Within DFT-r2SCAN, Mg on Si's site near Si on Co's site in cubic CoSi2 [No. 225] is found to have a displacement of the Mg atom from the nearest ideal Si lattice site of 0.09 angstrom.